Computed values

According to optPBE-vdW, the (0 1 0) surface of Sc$_7$Co$_2$Se$_2$ (space group Imm2, orthorhombic) (13.8 Å film) has a density of states within about 0.2 eV of the Fermi level of 1.016 states/eV per atom. According to MVS, Y$_3$Ru$_2$Ni (space group P4/mmm, tetragonal) has a density of states within about 0.2 eV of the Fermi level of 0.371 states/eV per atom.